Calculated properties

We ran PBEsol on HSE06 geometries on the F–Mg complex (F(O)–Mg(Al)) in alpha-aluminum oxide (charge +1, spin 1/2, about C1 symmetry, nucleus: O with 3 Al at 1.88 to 2.08 Å and 1 Mg at 2.22 Å, with the most spin) (remark: HSE06, which gave the structure, may spread the hole too far) and found that its isotropic ¹⁷O hyperfine constant A_iso is -22.9 MHz, its ¹⁷O dipolar hyperfine coupling T (A∥ = a_iso + 2T) is -68.0 MHz, its ¹⁷O quadrupolar coupling constant CQ is -6.28 MHz and its Voronoi spin population of the atom is 0.443 electrons.
When Ga on Mg's site in MgO [Fm-3m] (charge 0, spin 1/2, about Oh symmetry, nucleus: O with 6 Mg at 2.10 to 2.11 Å, 3.64 Å from the atom with the most spin, mean of 8 alike) is calculated with DD-PBE0 on HSE06 geometries (remark: this charge is never the stable one), the isotropic ¹⁷O hyperfine constant A_iso is -4.05 MHz, the ¹⁷O dipolar hyperfine coupling T (A∥ = a_iso + 2T) is -0.23 MHz, the ¹⁷O quadrupolar coupling constant CQ is 0.01 MHz and the Voronoi spin population of the atom is 0.001 electrons.
We ran HSE on O-site Se in β-gallium(III) oxide (charge +1, spin 1/2, on the O site with 3 Ga at a mean 1.91 Å, about C1 symmetry, nucleus: O with 3 Ga at 1.88 to 2.03 Å, 2.56 Å from the atom with the most spin) (remark: this charge is never the stable one) and found that its isotropic ¹⁷O hyperfine constant A_iso is -79.5 MHz, its ¹⁷O dipolar hyperfine coupling T (A∥ = a_iso + 2T) is -35.4 MHz, its ¹⁷O quadrupolar coupling constant CQ is 3.94 MHz, its EFG asymmetry parameter η is 0.49, its Voronoi spin population of the atom is 0.215 electrons and its s-orbital spin population in the atom's PAW sphere is 0.011 electrons.
When the Ca–N complex (Ca(Hf)–N(O)) in monoclinic hafnia (charge +2, spin 1/2, on the O site with 3 Hf at a mean 2.08 Å, about C1 symmetry, nucleus: O with 1 N at 1.35 Å, 2 Hf at 2.17 to 2.55 Å and 1 Ca at 2.26 Å, 1.35 Å from the atom with the most spin) is calculated with r2SCAN on HSE06 geometries (remark: in a test radical the isotropic part was over 25% off the all-electron value), the isotropic ¹⁷O hyperfine constant A_iso is -24.6 MHz and the ¹⁷O dipolar hyperfine coupling T (A∥ = a_iso + 2T) is -28.6 MHz.